crystal; case; functional; remark; atoms-in-molecules (AIM) Bader charge of Al [e]; overall QTAIM (Bader) charge of the ligands [e]; Δz(Al), outward positive [Å]; shortest Al–surface bond length [Å]; number of unbroken bonds between the Al atom and the surface
six-coordinate site of α-AlF3(01-12); "top Al atom (originally bonded to 6 F) carrying 3 Me2amd (the surface has 3 F fewer; Me2amd = N,N'-dimethylacetamidinate), 1.92 nm² slab cell"; r2SCAN+rVV10; a state may be metastable; 2.54; -2.30; 2.40; 1.90; 1